Calculated properties

1. Ti3AlC(001)/amorphous HfO2/Ti3AlC(001), C atom (bonded to 5 Ti at 2.06 to 2.10 Å and 1 Al at 2.07 Å; bonded to the added Al; 1.9 Å into the electrode from the electrode's outer plane) at Al on Ti's site (in the electrode's outer plane) in a stack: PBEsol ΔSCF on r2SCAN geometries (remark: atoms' shifts narrowly missed their lab check; one small model of the interface; the stack's own moments are left out) C 1s binding energy shift with respect to the same atom without the defect 0.07 eV, C 1s ΔBE, initial-state part (with defect minus without, same atom) 0.10 eV, C 1s ΔBE, final-state part (with defect minus without, same atom) -0.03 eV
2. dissociative electron attachment to gas-phase C2HF5 yielding CF3CHF⁻ + F, parent molecule: pentafluoroethane: B2GP-PLYP-D3(BJ)//ωB97X-D3(BJ) (remark: not checked against measurements) thermochemical threshold Eth(0 K) 3.53 eV
3. S substituting for Si at the (113) twin boundary in C54 TiSi2, one solute atom per 0.72 nm², with a the shortest axis and c the longest: RPBE (remark: not checked against measurements; the fracture surfaces are metastable) ΔW_sep per solute atom (Rice-Wang), as-cleaved solute site, negative for embrittlement -1.29 eV
4. 4H-SiC(0001), with one OH on each top Si atom, reaction O-H* + HfCl4 → O-HfCl3* + HCl (first ligand exchange), periodic surface cell, 0.98 nm²: rev-vdW-DF2//r2SCAN+rVV10 (remark: r2SCAN+rVV10 missed its lab check on barriers; on the hexagonally stacked one of this polytype's two terraces) ΔE‡ (from the adsorbed state) 0.25 eV, ETS − E(separated reactants) -0.59 eV, activation energy of the reverse reaction starting from the adsorbed products 0.61 eV, Ea,overall incl. desorption (largest energy increase from any state to a later one) 0.35 eV
5. bare (110) face of tungsten, reaction SiMe3Cl → SiMe3* + Cl* (SiMe3Cl = chlorotrimethylsilane), simulation cell cross-section 1.13 nm²: rev-vdW-DF2//r2SCAN+rVV10 (remark: not checked against measurements) energy of the adsorbed products relative to the separated reactants, with surface annealing -2.15 eV
6. reaction BiI3(g) + e⁻ → BiI2(g) + I⁻(g): CCSD(T)//ωB97X-D3(BJ) (remark: not checked against measurements) thermochemical threshold Eth(0 K) -1.12 eV
7. gas-phase reaction [AlH2I]2 → 2 AlH2I: a collision-limit estimate on r2SCAN-D4//PBE0-D3(BJ) (remark: not checked against measurements) log10 of an upper bound on the high-pressure rate constant in s⁻¹ at 200 °C 3.5, log10 of an upper bound on the high-pressure rate constant in s⁻¹ at 300 °C 6.2, log10 of an upper bound on the high-pressure rate constant in s⁻¹ at 400 °C 8.0
8. thermal ALD of Rh on Rh(111) from [RhCl(CO)2]2, then O2, doses: 10 Pa for 2 s then 100 Pa for 10 s, with 5 s purges: a mean-field microkinetic model on optB88-vdW//rev-vdW-DF2 (worse than guessing on published processes) (remark: this model missed its lab check; the model has no sink for the precursor's carbon, so any that stays limits growth; no sign that the precursor is stable; near this end, may be a numerical spike; near this end, a gap in growth may be false, as a full layer can jam in the model; near this end, growth may be false, as it's under a layer whose volatility is assumed) upper temperature limit of the ALD window (scanned from 50 to 400 °C) 250 °C
9. In-Ga-Zn oxide (amorphous, 3:2:1 metal atomic ratio), O atom (bonded to 1 In, 2 Ga and 1 Zn; 3.74 Å from the defect) at an O vacancy holding two H (charge +2; as one H on metal and a hydroxyl; the missing O was bonded to 2 In and 1 Zn; nearest metals In at 1.9 Å, Zn at 2.3 Å, In at 2.6 Å, Ga at 2.9 Å and Ga at 3.3 Å): r²SCAN (remark: such values missed their lab check; a learned potential made the glass) ¹⁷O quadrupolar coupling constant C_Q 3.52 MHz, EFG asymmetry parameter η 0.64
10. porous OSG (SiCOH) network of composition Si27C18O45H54 with three Si atoms for every two methyl groups, one H2O molecule, guest at the transition state in a single cell's bottleneck, centred 2.4 Å from the closest atom of the undisturbed network, shortest nonbonded contact H···H = 2.32 Å: r2SCAN+rVV10 (remark: the glass is a bond-switching model; one of the path's saddles is unconfirmed, so the barrier may be too low; a lower path may be missing) harmonic vibrational frequency of the guest's highest mode with the glass atoms frozen 3870 cm-1, 2nd highest guest harmonic frequency in the frozen-host approximation 3760 cm-1, 3rd highest harmonic frequency from the guest-only partial Hessian 1610 cm-1, 4th highest guest harmonic frequency in the frozen-host approximation 210 cm-1, 5th highest guest harmonic frequency in the frozen-host approximation 180 cm-1, 6th highest guest harmonic frequency in the frozen-host approximation 170 cm-1
11. amorphous Ga-Zn mixed oxide with a molar Ga-to-Zn ratio of 1:1, O atom (bonded to 1 Ga and 2 Zn; 3.45 Å from the defect) at an O vacancy (charge +2; the missing O was bonded to 1 Ga and 3 Zn; nearest metals Ga at 2.5 Å, Zn at 2.6 Å, Zn at 2.7 Å, Zn at 2.8 Å and Ga at 3.6 Å): r²SCAN (remark: not checked against measurements; a learned potential made the glass; includes a lasting rearrangement of the glass; without the cell's charged background, about 0.2 eV higher per unit of positive charge; with the core hole its sign may differ) initial-state ΔBE(O 1s) vs. the O mean in the defect-free film -0.31 eV, change in the atom's initial-state O 1s binding energy on introducing the defect 0.16 eV
12. the N-terminated rock-salt TiN(111) / C54 TiSi2(001) junction, listed from the bottom up, matched at 7:3 surface cells, strained by up to 2.3%, each crystal's close-packed rows turned from the last one's by 18°, with a the shortest axis and c the longest: r²SCAN (remark: an idealized interface; a lower structure may exist) net charge per unit area of the bottom TiN from Bader analysis -11.0 e/nm², net Bader charge per unit area on the top TiSi2 11.0 e/nm²
13. low quartz (SiO2), Na–Al complex (Na_i–Al_Si), charge 0, C1 symmetry, atom: the defect's Al, with 4 O as neighbours: RPBE at r2SCAN's lattice highest local vibrational mode (LVM) frequency with only this atom allowed to move 609 cm-1
14. an isolated pair of neutral P and Ar atoms, lowest electronic state found: scalar-relativistic r2SCAN energy of the highest occupied orbital at an internuclear distance of 1.6 Å -3.81 eV, energy of the highest occupied orbital at an internuclear distance of 1.8 Å -4.02 eV, energy of the highest occupied orbital at an internuclear distance of 2 Å -4.19 eV, energy of the highest occupied orbital at an internuclear distance of 2.2 Å -4.36 eV, energy of the highest occupied orbital at an internuclear distance of 2.4 Å -4.95 eV, energy of the highest occupied orbital at an internuclear distance of 2.6 Å -5.56 eV
15. short-circuited SrRuO3/BaTiO3/SrRuO3 (001) capacitor with a tetragonal P4mm film and SrO-terminated electrodes, 17 cation planes with TiO2 outermost, ε_biaxial = -2%, SrRuO3 (Pm-3m perovskite) strained to the film's in-plane cell, sharp-interface monodomain model, planes indexed across the film from the tail to the head of P: r2SCAN+rVV10 (remark: not checked against measurements) g(EF) for cation layer 1 0.010 per eV per cation, g(EF) for cation layer 2 0.00092 per eV per cation, g(EF) for cation layer 3 8.2e-05 per eV per cation, g(EF) for cation layer 4 5.7e-06 per eV per cation, g(EF) for cation layer 5 1.9e-06 per eV per cation, g(EF) for cation layer 6 8e-08 per eV per cation
16. a-MoO3 surface (4.1 OH nm⁻²) representing the native oxide of molybdenum, reaction O-H* + HfCp(NMe2)3 → O-Hf(C5H5)(NMe2)2* + HNMe2 (HfCp(NMe2)3 = (cyclopentadienyl)tris(dimethylamido)hafnium), 1.46 nm² slab cell, gas phase at 10 Pa: transition-state theory on optB88-vdW//r2SCAN+rVV10 (remark: r2SCAN+rVV10 missed its lab check on sticking probabilities; an upper limit; no saddle was found; one patch of a glass that a learned potential made) log10 of the reactive sticking coefficient at 250 °C 0.0
17. Y2Si2O7 (amorphous), reaction Si-O + H2O → Si-OH + H-O of one molecule with one Si-O bond, one typical bond, r(Si–O) = 1.66 Å, CN(attacked Si) = 4 O, CN(leaving O) = 1 Si + 2 Y, θ at O = 99°, 126° relative to the bond: rev-vdW-DF2 on r2SCAN+rVV10 geometries (remark: the same calculation in r2SCAN+rVV10 missed its lab check on reaction energies; a learned potential made the glass; other bonds change too; the search is unsure in glasses with a metal) energy of reaction from the separated gas molecule and glass, negative when energetically favored 0.74 eV
18. cluster of 5 Ti atoms on adsorbate-free Si(100) in the p(2×2) buckled-dimer reconstruction, not reacted with the substrate: r2SCAN+rVV10 (remark: this method missed its lab check; an atom lies within the surface; a larger cell may hold a lower, longer shape; rests on an intact structure that is metastable against reacting with the surface; the flat form isn't level) energy of the heaped or upright form less the flat-lying form 0.87 eV
19. elementary step CHCH2CH2C* + * → CCH2CH2C* + H* on Ir(211): harmonic transition-state theory on rev-vdW-DF2 (remark: this method missed its lab check on barriers) lg(k_fwd/s⁻¹) at 200 °C 10.7, lg(k_fwd/s⁻¹) at 300 °C 11.1, lg(k_fwd/s⁻¹) at 400 °C 11.4, log10 of the reverse rate constant in s⁻¹ at 300 °C, per site at unit coverages 5.8
20. In-Ga-Zn oxide (amorphous, 1:2:1 metal atomic ratio), O atom (neighbours Ga at 1.94 Å (which has 5 O), Zn at 2.05 Å (4 O), Zn at 2.15 Å (4 O), In at 2.34 Å (6 O); 2.47 Å from the defect) at interstitial H (charge 0; as H on metal; nearest metals Zn at 1.7 Å, Ga at 2.5 Å, Ga at 2.8 Å, Ga at 2.9 Å and In at 2.9 Å): HSE06 on r2SCAN geometries (remark: a learned potential made the glass; this form is never the stable one in HSE06) s-channel spin population in the atom's projector augmented-wave sphere 0.004 electrons, p-projected spin density integrated over the atomic PAW sphere 0.097 electrons
21. (100)-oriented Si0.5Ge0.5 in the 2×1 dimer reconstruction with one chemisorbed H at every dimer atom, surface Si atom (bonded to H, Ge and Si, and to C of the adsorbate; 0.1 Å below the adsorbate-free surface's top heavy atom) beside reacted InMe3 (split into CH3In (on Ge) and 2 × CH3 (on Si)), 0.82 nm⁻² coverage: PBEsol ΔSCF on r2SCAN+rVV10 geometries (remark: its lab check passed, but had no case like this; one random arrangement of the alloy; other products may be lower) silicon 2p3/2 ionisation energy referred to the adsorbate-free surface's vacuum level after calibration against a single measured line 104.31 eV, ΔEB(Si 2p3/2) relative to the substrate line 0.23 eV
22. wurtzite AlN with Sr on 4.17% of the cation sites and Hf on 4.17% of the cation sites, stress-free, one quasi-random Al44Sr2Hf2N48 cell: HSE06 longitudinal wave velocity along the c axis at constant electric displacement 9.68 km/s
23. Ru(EtCp)2 adsorbed on bare Ge(100), with buckled dimers (p(2×2)), molecularly adsorbed at 0.78 per nm²: RPBE-D3//r2SCAN+rVV10 (remark: the same calculation in r2SCAN+rVV10 missed its lab check) adsorbate binding energy Eb (more negative = stronger binding) -0.80 eV
24. LaAl4 (space group I4/mmm), r2SCAN structure: r2SCAN + Boltzmann transport with a constant mean free path (remark: not checked against measurements) [ρ(B) − ρ(0)]/ρ(0) (orbital, B ⊥ J, mean of three axes, Bλ = 100 T nm) 1.7 %, [ρ(B) − ρ(0)]/ρ(0) (orbital, B ⊥ J, mean of three axes, Bλ = 1000 T nm) 37 %, longitudinal orbital magnetoresistance Δρ/ρ at Bℓ = 100 T nm, averaged over three axes 0.69 %, longitudinal orbital magnetoresistance Δρ/ρ at Bℓ = 1000 T nm, averaged over three axes 14 %
25. gas-phase ion-pair formation e⁻ + AlMe(NEt2) → AlMe⁺ + NEt2⁻ + e⁻: B2GP-PLYP-D3(BJ)//ωB97X-D3(BJ) (remark: not checked against measurements) thermochemical threshold Eth(0 K) 9.40 eV
26. amorphous In-Zn mixed oxide with a molar In-to-Zn ratio of 1:1, O atom (bonded to 3 In and 1 Zn at 1.95 to 2.31 Å), defect-free, melt-quenched sample 3: HSE06 on r2SCAN geometries (remark: such values missed their lab check; a learned potential made the glass) ¹⁷O quadrupolar coupling constant C_Q 2.01 MHz
27. AlHI2(a) → AlI2(a) + H(a) on IrAl(110)-Al/Ir: rev-vdW-DF2 (remark: this method missed its lab check) transition-state energy relative to the gas-phase reactant -3.11 eV
28. free-standing 2H-MoS2 monolayer with O replacing one S atom and a neighbouring S atom missing from the same plane: r2SCAN+rVV10 favoured charge state q for EF in the middle of the gap 0.00 e
29. TiO2(101) (anatase, clean surface), Hf atom (in Cl3Hf; bonded to 3 Cl, and to 3 O of the surface) of the adsorbed product of the step HfCl4 → HfCl3* + Cl*, 0.86 nm⁻² coverage: HSE06 ΔSCF on r2SCAN+rVV10 geometries (remark: not checked against measurements; the product may have lower forms; less sure for a transition metal in a compound) Hf 4f7/2 core-level shift with respect to Hf bound to 4 Cl atoms in gaseous HfCl4 -1.74 eV
30. bare Cu(111), reaction HfCp(NMe2)3 → C11H22HfN3* + H* (by C-H scission; HfCp(NMe2)3 = (cyclopentadienyl)tris(dimethylamido)hafnium) at a full inhibitor layer of methanethiol (bound by MeSH → CH3S* + ½ H2; 6.1 per nm²), 1.48 nm² cell, gas at 10 Pa: transition-state theory on rev-vdW-DF2//r2SCAN+rVV10 (remark: not checked against measurements; the inhibitors move aside, over an unknown barrier; with estimated vibrations) activation energy for reaction out of the adsorbed state from the Arrhenius equation at 250 °C 2.05 eV, log10(k/s⁻¹) from the adsorbed state at 250 °C -7.0, log10 of the reactive sticking coefficient at 250 °C -21.1
31. bare TiN(100) slab, MoCl5 adsorbed on a full inhibitor layer of 1,3-dimethylimidazol-2-ylidene (bound by IMe → C5H7N2* + ½ H2; 3.4 per nm²), 1.78 nm² slab cell, gas phase at 10 Pa: transition-state theory on optB88-vdW//r2SCAN+rVV10 (remark: not checked against measurements; with estimated vibrations) log10 of the equilibrium fractional coverage by the intact molecule at 400 °C, ignoring reactions 0.0
32. amorphous InGaZnO4 cooled from the melt at 3 K/ps, Zn atom (bonded to 4 O; 3.53 Å from the defect) at interstitial H (charge -1; as a hydroxyl; nearest metals Ga at 2.4 Å, In at 2.5 Å, Zn at 2.6 Å, In at 2.6 Å and Ga at 3.5 Å): r²SCAN (remark: not checked against measurements; a learned potential made the glass; metals trap two of the electrons, and in HSE06 such forms are almost never as stable as charge +1; includes a lasting rearrangement of the glass; without the cell's charged background, about 0.2 eV higher per unit of positive charge; with the core hole its sign may differ) initial-state ΔBE(Zn 1s) vs. the Zn mean in the defect-free film 0.06 eV, change in the atom's initial-state Zn 1s binding energy on introducing the defect 0.00 eV